LAK on r²SCAN geometries gives an O atom (bonded to 1 In, 1 Ga and 2 Zn; 3.28 Å from the defect) at interstitial H (charge -1; as a hydroxyl; nearest metals Zn at 2.5 Å, Zn at 2.5 Å, In at 2.6 Å, Ga at 2.7 Å and Ga at 2.9 Å) in low-density amorphous structure of InGaZnO<sub>4</sub> at 5.53 grams per cubic centimetre (remark: such values missed their lab check; a learned potential made the glass; metals trap two of the electrons, and in HSE06 such forms are almost never as stable as charge +1) a quadrupole coupling C_Q of ¹⁷O of -3.16 MHz.